Computed values

hydroxyl-covered monoclinic HfO2(001) with a bridging OH density of 7.6 × 10¹⁴ cm⁻², surface Hf atom (bonded to 6 O, and to N of the adsorbate; 0.9 Å below the adsorbate-free surface's top heavy atom) beside the adsorbed product of the step O-H* + O-Hf(NEtMe)3* → (O)2Hf(NEtMe)2* + HNEtMe (earlier: Hf(NEtMe)4 binds at O-H and loses NEtMe as HNEtMe), at a coverage of 0.95/nm² by PBEsol ΔSCF on r2SCAN+rVV10 geometries (remark: its lab check passed, but had no case like this; its calibration, in a metal, may not carry over; the product may have lower forms; less sure for a transition metal in a compound) -> Hf 4f7/2 core-electron binding energy (CEBE) from the adsorbate-free substrate's vacuum level on a scale anchored to one measured line 20.94 eV
amorphous SiO2 with 4.1 OH per nm², Hf atom (in C2H6HfO2; bonded to 2 O, and to 3 O of the surface) of the adsorbed product of the step O-H* + O-Hf(OMe)3* → (O)2Hf(OMe)2* + MeOH (earlier: Hf(OMe)4 monomer binds at O-H and loses OMe as MeOH), coverage 0.69 per nm² by HSE06 ΔSCF on r2SCAN+rVV10 geometries (remark: its lab check passed, but had no case like this; one small patch, and a learned potential made the glass; the surface is metastable, as it has a lower form; its calibration, in a metal, may not carry over; the product may have lower forms; less sure for a transition metal in a compound) -> Hf 4f7/2 core-electron binding energy (CEBE) from the adsorbate-free substrate's vacuum level on a scale anchored to one measured line 22.52 eV